First-principles data

HSE06 on r2SCAN geometries predicts that an O atom (bonded to 2 Ga and 1 Zn at 1.86 to 1.90 Å) in amorphous InGaZnO4 of low density (5.53 g/cm³) (defect-free, quenched sample 6) (remark: such values missed their lab check; a learned potential made the glass) has a quadrupole coupling C_Q of ¹⁷O of 4.94 MHz.